Task: estimate the r²SCAN result for the point defect H_i in TmIn2Sn in P4/mmm (remark: 4f moments left out).
Answer: binding energy of a single interstitial H atom -0.83 eV, excess volume of the cell with one added H atom over the pristine cell 6.8 Å3 and difference in total cell magnetic moment (with minus without one interstitial H atom) 0.00 μB

Q: What does r²SCAN give for ZrSi2-type hafnium disilicide?
A: The equilibrium crystal shape (ECS) elongation is 1.02, the degree of flatness of the equilibrium particle shape is 1.19, the Wulff area ratio A_{hkl}/A_total for the dominant form is 30.6 %, the weighted surface energy of the Wulff shape is 1.58 J/m², the formation energy of a 5 nm nanoparticle is -0.359 eV atom⁻¹ and the particle sphericity from the Wulff construction is 0.94.